1. Ba₂ZnBi₂ (010) [Ibam] on a BaS (100) [Fm3̄m] substrate: r²SCAN+rVV10 with HSE06 band edges valence offset (film less substrate) 2.78 eV, conduction offset (film less substrate) -0.256 eV
2. Cmcm InBr(110) on P21/c LaTaO4(100): r²SCAN+rVV10 with HSE06 band edges valence offset (film less substrate) 3.04 eV, conduction offset (film less substrate) -0.656 eV